Simulation summary

HSE03 run on monoclinic CaClFeO2 (C2/m), (100)-oriented surface, 14.1 Å thin film (remark: not the ground state; doubtful: this k-mesh is coarse for a metal) finished: ionization potential = 6.76 eV
GLLB-SC run on SnO (Pca21) finished: computed band gap = 2.75 eV [measured: SnO (P4/nmm): band gap 0.7 eV (indirect, approximate)]
DFT-HSE06 run on rhombohedral ordered Mg0.4Cd0.6S (R-3m), (11-20)-oriented surface, 5.6 Å thin film (remark: doubtful: it includes the strain energy of another functional's geometry) finished: surface energy = 0.89 J/m2
DFT-PBEsol run on TiCrIr6 (P-6m2), Au substituting for Ir (site 2 of 2), 1 in 18 finished: density of states within about 0.4 eV of the Fermi level = 0.617 states/eV per atom
DFT-r2SCAN run on Mo3S5Te, neutral Mo vacancy (next to 5 S and 1 Te) in a sheet, 27-atom cell (remark: doubtful: the moment doesn't fit the electron count, so bands are partly filled on this k-mesh) finished: net spin moment of the cell = 1.5 μB, largest spin moment on one atom = 0.244 μB
BLYP run on orthorhombic Co2PtY5 (Fmmm), zinc at the cobalt position, 1 out of 8 (remark: doubtful: it includes the strain energy of another functional's geometry) finished: substitution energy = 0.25 eV
SCAN+rVV10 run on rhombohedral AgBr3 (R-3m), (11-20)-oriented surface, 4.2 Å thin film finished: computed smallest direct gap = 1.599 eV
DFT-PBEsol run on monoclinic Au2In7Sr3 (C2/m) finished: density of states within about 0.4 eV of the Fermi level = 0.433 states/eV per atom
rMS-RPBEl run on rhombohedral HgMgS4Zn2 (R3m) finished: electron effective mass = 0.17 m_e
DFT-HSE06 run on HfZr2Au2NiAl3 (Amm2) finished: volume = 17.5 Å³/atom
DFT-PBEsol run on tetragonal BaOSnSr2 (P4/mmm) finished: shear modulus (Hill average) = 34.24 GPa, Young's modulus (Hill average) = 82.28 GPa, highest zone-centre vibration of the computed cell = 253.4 cm⁻¹, energy of mixing from Ba3SnO and Sr3SnO in the Pm-3m structure = 22.74 meV/atom, Poisson's ratio (Hill average) = 0.201, longitudinal speed of sound in a polycrystal = 4.185 km/s
DFT-PBEsol run on tetragonal GeLaTi (P4/nmm), (100)-oriented surface, 10.3 Å thin film finished: mean distance to the nearest neighbour = 2.765 Å, distance between the film's outermost nuclei = 8.427 Å, shortest distance between two atoms = 2.566 Å
DFT-PBEsol run on hexagonal NaS7SiY3 (P6_3), neutral silicon interstitial, 24-atom cell, μi = μi(pure element) finished: formation energy = 3.38 eV
r2SCAN+rVV10 run on triclinic HfS3SeTi (P-1) (remark: doubtful: a reported test of magnetic order or of stability may not show what is said of it) finished: computed gap between filled and empty levels = 0.186 eV
rev-vdW-DF2 run on Hf3Zr3GaSb2 (P-62m) (remark: doubtful: it includes the strain energy of another functional's geometry) finished: formation energy = -0.61 eV/atom
DFT-HSE06 run on WP2 (Cmc21), (100) surface, 7.9 Å film finished: density of states within about 0.2 eV of the Fermi level = 0.511 states/eV per atom